When cubic La2Hf2O7(110)/half-Heusler TaRuSb(110) is calculated with r2SCAN+rVV10 with HSE06 band edges, the valence band offset ΔEv (positive if lower in TaRuSb) is -3.37 eV and the conduction band offset ΔEc (positive if lower in TaRuSb) is 1.29 eV.
When β-YSF(0001) covered by hexagonal Ta4AlC3(0001) is calculated with r2SCAN+rVV10, the shortest interfacial contact distance is 2.05 angstrom and the interface dipole potential step ΔV is 0.333 eV.